* bare Ir(111) surface, C atom (in C14H17Ru; bonded to 3 C and Ru; one of 2 alike) of the adsorbed product of the step Ru(EtCp)2 → C14H17Ru* + H* (Ru(EtCp)2 dissociates at a C-H bond of an ethyl's CH3), coverage 0.98 per nm²: r2SCAN on r2SCAN+rVV10 geometries (remark: the product may have lower forms) ground-state Bader charge of C -0.07 e, final-state partial charge on C from Bader analysis, including the charge of the core hole -1.19 e, adsorbate Bader electron gain in the core-hole state (overstates charge transfer) 0.64
* α-quartz silicon dioxide, Sn substitutional on Si next to a vacant O site (Sn_{Si}–Va_{O}), net spin 1 μB at charge -1 and 0 μB at charge -2: HSE06 + one-dimensional multiphonon theory (remark: the same atoms are lower as another defect; the repulsion is overstated; such values missed their lab check badly, and real capture can be far faster) direct NMP electron capture cross section, 300 K, charge state -1 9.5e-21 cm², direct NMP electron capture cross section, 150 K, charge state -1 2.2e-22 cm², direct NMP electron capture cross section, 450 K, charge state -1 5.5e-20 cm², direct multiphonon rate coefficient for electron capture at T = 300 K into the defect with initial charge q = -1 1.6e-13 cm³/s, activation energy of the electron capture cross-section near 300 K, charge state -1 0.12 eV
* gas-phase reaction SiCl3(NiPr2) → SiHCl3 + iPrN=CMe2: PBE0-D3(BJ) modulus of the imaginary harmonic frequency of the transition structure 489 1/cm, breaking C-H bond length in the transition state 1.880 Å, breaking Si-N bond length in the transition state 1.821 Å, interatomic distance between silicon and hydrogen in the transition state, for the bond that forms 1.576 Å
* the first transition state in the aqueous cleavage of the Si-N bond of Si(OH)3-NHSiH3 (a cluster model of silicon nitride) by H2O2 (keeping its O-O bond), 3 further explicit waters, etchant at 1 mol/L, associative path; at this point: Si-O forms and H transfer: ωB97M-V/SMD//B3LYP-D4 Si–N(leaving group) Wiberg bond index 0.70, intrinsic atomic orbital (IAO) charge on the Si center 1.83 e, IAO charge on the leaving N -1.18 e, WBI(Si–O, forming) 0.34
* gas-phase electron-impact dissociative ionization CoF(CO)3 + e⁻ → F⁺ + Co(CO)3 + 2e⁻: PBE0-D3(BJ)//ωB97X-D3(BJ) (remark: not checked against measurements; a ground state's spin is unsure) thermodynamic threshold (T = 0 K) 21.54 eV
* gas-phase electron-impact dissociative ionization SiFCl + e⁻ → Cl⁺ + SiF + 2e⁻: CCSD(T)//ωB97X-D3(BJ) (remark: not checked against measurements) thermodynamic threshold (T = 0 K) 17.52 eV
* (111)-oriented CoSi2 with a bare surface ending in the atomic planes Si, Co, Si, C atom (bonded to 3 H and N; C-N 1.49 Å; one of 8 alike) of intact adsorbed Ta(NMe2)5, coverage 0.91 per nm²: PBEsol ΔSCF on r2SCAN+rVV10 geometries (remark: its lab check passed, but had no case like this; at best metastable, as a reacted form is lower) C 1s core-level binding energy relative to E_F (calibrated against one experimental peak) 285.21 eV
* monoclinic HfO2 in P21/c, C on O's site next to C on O's site, charge -1, spin 1/2, on the O site with 4 Hf at a mean 2.20 Å and the O site with 3 Hf at a mean 2.08 Å, about C1 symmetry, nucleus: Hf with 6 O at 2.10 to 2.20 Å and 1 C at 2.35 Å, 2.93 Å from the atom with the most spin: HSE06 spin-up minus spin-down electron count in the atom's Voronoi cell 0.060 electrons, N_s↑ − N_s↓ in the atom's PAW sphere 0.002 electrons, site-projected net spin of p character (PAW sphere) 0.003 electrons, d contribution to the site's PAW-sphere spin magnetisation 0.044 electrons
* wurtzite GaN in P63mc, Si on Ga's site next to a vacancy of N, net spin 0 μB at charge +2 and 1 μB at charge +1: HSE06 + one-dimensional multiphonon theory (remark: the pair isn't bound at some charges; such values missed their lab check badly, and real capture can be far faster) direct NMP electron capture cross section, 300 K, charge state +2 2.8e-14 cm², direct NMP electron capture cross section, 150 K, charge state +2 4.6e-14 cm², direct NMP electron capture cross section, 450 K, charge state +2 2.1e-14 cm², direct multiphonon rate coefficient for electron capture at T = 300 K into the defect with initial charge q = +2 7.4e-07 cm³/s, activation energy of the electron capture cross-section near 300 K, charge state +2 -0.02 eV
* pentatungsten trisilicide (W5Si3) in No. 140, vacant Si site (Va_{Si}), the 4a Si site: r2SCAN relaxation volume in a 192-site supercell -5.6 Å^3, shortest vacancy–Si distance 2.37 Å
* β-phase Si3N4 (0001) surface functionalized with fluorine at 6.0 atoms/nm² and NH at 6.0 groups/nm², etch step (*N)2SiF2 + HF(g) → (*N)SiF3 + *NH (HF breaking the Si-N back bond; once the site has reacted with 1 HF; the site also has a dative bond to *NH2), 1.50 nm² cell: RPBE//r2SCAN+rVV10 (remark: not checked against measurements; a lower adsorbed state, with the proton already passed, may exist) reactant adsorption energy (negative if bound) -0.05 eV
* the gas-phase ligand exchange MoO2Br2 + BH3 → MoH(O)2Br + BH2Br: collision-limit rate theory on ωB97M-V//ωB97X-D3(BJ) (remark: not checked against measurements; no saddle was found, and the real rate may be far lower) upper limit to log₁₀ k at 100 °C (high-pressure limit, k in cm³ molecule⁻¹ s⁻¹) -13.5, upper limit to log₁₀ k at 200 °C (high-pressure limit, k in cm³ molecule⁻¹ s⁻¹) -12.3, upper limit to log₁₀ k at 300 °C (high-pressure limit, k in cm³ molecule⁻¹ s⁻¹) -11.5, upper limit to log₁₀ k at 400 °C (high-pressure limit, k in cm³ molecule⁻¹ s⁻¹) -11.0
* nickel monoaluminide (NiAl) in No. 221, suspended (100)-oriented film, 0.72 nm in thickness,, 5 atomic layers, both faces Al-terminated, with 6.1 O atoms/nm² adsorbed in an ordered layer on the top face, 300 K, current along [011]: r2SCAN (remark: not checked against measurements) ballistic conductance normalised to width 8.26 G₀/nm, conductance per unit cross-section in the ballistic limit 0.894 ×10¹⁵ S/m², ballistic conductance per unit area relative to bulk 0.870, (σ/τ)/(σ/τ)_bulk at equal constant τ 0.658
* amorphous In-Ga-Zn oxide (In:Ga:Zn = 3:2:1), Ga atom (neighbours O at 1.84, 1.87 and 1.87 Å; nearest metal Ga at 3.17 Å; 1.9 Å from the defect) with the most spin in its sphere at an O vacancy (charge +1; the missing O was bonded to 1 In, 1 Ga and 1 Zn; nearest metals Ga at 1.9 Å, Zn at 2.5 Å, In at 2.6 Å, In at 3.1 Å and Ga at 3.4 Å): HSE06 on r2SCAN geometries (remark: not checked against measurements; a learned potential made the glass; it may ionize in a larger cell; this method's Ga and In couplings were 30 to 70% too small in two measured radicals; the isotropic part lacks core polarization; this form is never the stable one in HSE06) isotropic hyperfine coupling a_iso of gallium-69 2580 MHz, smallest-magnitude principal value of the ⁶⁹Ga hyperfine tensor 2506 MHz, gallium-69 principal hyperfine parameter A of intermediate magnitude 2508 MHz, principal ⁶⁹Ga HFCC (largest in magnitude) 2725 MHz
* Y2O3(111) (bixbyite, Ia-3, clean surface), etch step HCl(g) → Cl (on 3 Y) + H (on 1 O) (HCl splitting its H-Cl bond, starting over Y and O), 1.94 nm² cell: r2SCAN+rVV10 (remark: not checked against measurements) reaction energy from separated reactants to product -3.51 eV
* reaction NiCp(NO)* → Ni(cyclo[CCHCHCHCH])(NO)* + H* on Ni/Si-terminated NiSi(111): harmonic transition-state theory on r2SCAN+rVV10//rev-vdW-DF2 (remark: the same calculation in rev-vdW-DF2 missed its lab check on barriers) log10 of the forward rate coefficient in s⁻¹ at 200 °C -3.2, log10 of the forward rate coefficient in s⁻¹ at 300 °C -0.4, log10 of the forward rate coefficient in s⁻¹ at 400 °C 1.6, log10 k_b (s⁻¹ per site, unit coverages) at 300 °C -2.9, base-10 logarithm of the reactive sticking coefficient at 300 °C 0.0
* reaction Hf(cyclo[CCHCHCHCH])* → Hf* + cyclo[CCHCHCHCH]* on Hf/N-terminated HfN(100): harmonic transition-state theory on r2SCAN+rVV10//rev-vdW-DF2 (remark: the same calculation in rev-vdW-DF2 missed its lab check on barriers; the program warned about an electronic state; DFT didn't follow the whole path) log10 of the forward rate coefficient in s⁻¹ at 200 °C -7.6, log10 of the forward rate coefficient in s⁻¹ at 300 °C -4.1, log10 of the forward rate coefficient in s⁻¹ at 400 °C -1.6, log10 k_b (s⁻¹ per site, unit coverages) at 300 °C 8.1
* amorphous gallium-zinc oxide (1:2 Ga:Zn), O atom (bonded to 1 Ga and 2 Zn at 1.85 to 1.98 Å), defect-free, quenched sample 2: HSE06 on r2SCAN geometries (remark: such values missed their lab check; a learned potential made the glass) ¹⁷O QCC (C_Q) 5.00 MHz
* gas-phase reaction InH2Et → InH + C2H6: transition-state theory on ωB97M-V//PBE0-D3(BJ) (remark: not checked against measurements) log10 of the HPL rate constant k∞ in s⁻¹ at 200 °C -13.8, log10 of the HPL rate constant k∞ in s⁻¹ at 300 °C -9.0, log10 of the HPL rate constant k∞ in s⁻¹ at 400 °C -5.7
* bare AlN(10-10), reaction Hf(NMe2)4 → Hf(NMe2)3* + NMe2* (dissociative adsorption), 0.93 nm² cell: r2SCAN+rVV10 (remark: crowded by its periodic images; the saddle covers only a later part of the step) Bader partial charge of the reacting aluminum atom at the transition state 2.49 e, Bader partial charge of the reacting hafnium atom at the transition state 2.44 e
* hydrogenated amorphous silicon nitride (SiN:H) with 20% H (modelled as Si44N62H26), reaction Si-N + CH3OH → Si-OCH3 + H-N of one molecule with one Si-N bond, at one 1.76 Å bond picked as typical, with the attacked Si bonded to 4 N, and the leaving N to 3 Si at angles of 120° and 122° to the bond: r2SCAN+rVV10 (remark: not checked against measurements; the glass is a bond-switching model; other bonds change too; includes a lasting rearrangement of the glass) pre-reactive complex energy relative to the separated reactants (free molecule and empty glass) 0.57 eV
* amorphous indium gallium zinc oxide with an atomic ratio of In:Ga:Zn = 1:2:1, O atom (of a hydroxyl; neighbours Ga at 1.87 Å (which has 4 O), In at 2.13 Å (5 O); H at 1.001 Å; 1.0 Å from the defect) at interstitial H (charge +1; as a hydroxyl; nearest metals In at 2.5 Å, Ga at 2.5 Å, In at 2.6 Å, Ga at 3.0 Å and Ga at 3.0 Å): r2SCAN (remark: not checked against measurements; a learned potential made the glass; includes a lasting rearrangement of the glass; without the cell's charged background, about 0.2 eV higher per unit of positive charge; with the core hole its sign may differ) initial-state O 1s core-level binding energy shift relative to the O average in the defect-free film 0.59 eV, ΔE_B(O 1s, initial state) with respect to the same site in the defect-free cell 0.36 eV
* a-InGaZnO4 with a surface OH coverage of 6.9 per nm², reaction O-H* + Ru(tmm)(CO)3 → O-Ru(CO)3(tmm·H)* (Ru(tmm)(CO)3 = tricarbonyl(trimethylenemethane)ruthenium) at a full inhibitor layer of butanethiol (bound by BuSH + OH* → C4H9S* + H2O; 5.2 per nm²), 1.16 nm² cell, gas at 10 Pa: transition-state theory on r2SCAN+rVV10 (remark: not checked against measurements; from a constrained structure, not a true saddle; one patch of a glass that a learned potential made; the final products' energy is unknown; the slab has a lower form; with estimated vibrations) log10 of the net rate per site in s⁻¹ at 150 °C, ignoring competing reactions -54.8, log10 of the net rate per site in s⁻¹ at 250 °C, ignoring competing reactions -44.5, log10 of the net rate per site in s⁻¹ at 350 °C, ignoring competing reactions -37.5
* reaction 3 Mo(CO)6(g) + 2 SiH2Cl2(g) → Mo3Si(s) + SiCl4(g) + 18 CO(g) + 2 H2(g): RPBE//rev-vdW-DF2 (remark: this method missed its lab check, putting depositions too far uphill) ZPE-uncorrected reaction energy (electronic energies only) 12.49 eV, Gibbs free energy of reaction at 200 °C and 1 bar partial pressure of each gas 0.87 eV, Gibbs free energy of reaction at 300 °C and 1 bar partial pressure of each gas -1.33 eV, Gibbs free energy of reaction at 400 °C and 1 bar partial pressure of each gas -3.50 eV